First-principles data

r²SCAN run on TaNbMoCr (F-43m, #216), substitutional W on the Mo site (WMo), 1 in 8 finished: substitutional energy = 0.2 eV
r²SCAN+D3(BJ) run on ZrTiSe4 (P2/m, #10), substitutional Sb on the Ti site (SbTi), 1 in 4 finished: substitutional energy = 3.5 eV